r2SCAN run on Ru-Pd-Pt compound RuPd₁₂Pt₃ (P4/mmm) finished: DOS(EF) (with SOC) = 1.33 per eV per atom
r2SCAN+U run on barium bismuth iron oxide (Ba₄Bi₃FeO₁₂) (Im3̄m) finished: DOS(EF) (with SOC) = 0.06 per eV per atom